BeSiS3 (space group P-42m) | Boltzmann equation in r2SCAN | Wigner coherence term as a fraction of the total lattice thermal conductivity at 300 K (r2SCAN, Boltzmann transport): 1.81 % | κph anisotropy ratio (max/min, 300 K, r2SCAN-BTE): 1.11 | lattice thermal conductivity along the least conductive direction at 300 K (r2SCAN): 11.9 W/mK | average phonon linewidth-to-frequency ratio at 300 K from the Boltzmann transport equation with r2SCAN: 0.60 % | r2SCAN BTE lattice thermal conductivity at 300 K, averaged over x, y and z: 12.30 W/mK
Gd2CF2 (space group P-3m1) | Boltzmann equation in r2SCAN | Wigner coherence term as a fraction of the total lattice thermal conductivity at 300 K (r2SCAN, Boltzmann transport): 3.66 % | mean phonon Γ/ω (r2SCAN, 300 K): 2.7 %